Formula; System; Method; Remark; Transition level above valence band of monolayer WS2 (0/-2) [eV]
interstitial oxygen close to the interface of a-HfO2 on 1L WS2; z = 3.7 Å into a-HfO2 (z = 0 at interface 2), nearest bonded atoms 2 Hf at q = 0 and 4 Hf at q = -2; TASK; "one site in one model; includes a wider rearrangement of the stack; the defect moves or rebonds away from this site; its depth differs with its charge; the same calculation in HSE06 missed its lab check"; 0.40